{"formula": "Mg4TiSnO8", "sg": "F-43m", "case": "on the lattice of Mg4SnSiO8", "xc": "PBE+U", "calculated direct gap Eg,dir [eV]": 3.341}
{"formula": "GeSi₇", "sg": "P4̄m2", "case": "biaxially strained by -3% in the (001) plane", "xc": "r2SCAN", "calculated direct gap Eg,dir [eV]": 0.962}